First-principles data

At the r2SCAN on HSE06 geometries level, an Os substitutional (OsC) in C (carbon) [Fd-3m] (charge -1, spin 1/2, about C3v symmetry, nucleus: Os with 12 C at 1.82 to 2.59 Å, part of the defect and with the most spin) (remark: transition-metal guests' couplings missed their lab check; the orbital term is left out, and may be large; the isotropic part lacks core polarization; in a test radical the isotropic part was over 25% off the all-electron value) shows a dipolar hyperfine coupling constant T of ¹⁸⁹Os (A∥ = A_iso + 2T) of 139 MHz. According to PBEsol on HSE06 geometries, an Os substitutional on Mg (OsMg) in MgO (magnesium oxide) (charge +3, spin 3/2, about Oh symmetry, nucleus: Os with 6 O at 1.96 to 1.97 Å, part of the defect and with the most spin) (remark: transition-metal guests' couplings missed their lab check; the orbital term is left out, and may be large; the isotropic part lacks core polarization) has a dipolar hyperfine coupling constant T of ¹⁸⁹Os (A∥ = A_iso + 2T) of 0.00 MHz. According to DD-PBE0 on HSE06 geometries, an Os substitutional on Hf (OsHf) in baddeleyite-type hafnium oxide (charge 0, spin 1, about C1 symmetry, nucleus: Os with 6 O at 1.94 to 2.17 Å, part of the defect and with the most spin) (remark: transition-metal guests' couplings missed their lab check; the orbital term is left out, and may be large; the isotropic part lacks core polarization) has a dipolar hyperfine coupling constant T of ¹⁸⁹Os (A∥ = A_iso + 2T) of -43.4 MHz. According to DD-PBE0 on HSE06 geometries, an Os substitutional on Ti (OsTi) in antiferrodistortive strontium titanate (charge +1, spin 3/2, about C1 symmetry, nucleus: Os with 6 O at 1.93 to 1.96 Å, part of the defect and with the most spin) (remark: transition-metal guests' couplings missed their lab check; some of the distortion may be the host's own; the orbital term is left out, and may be large; the isotropic part lacks core polarization) has a dipolar hyperfine coupling constant T of ¹⁸⁹Os (A∥ = A_iso + 2T) of 0.16 MHz.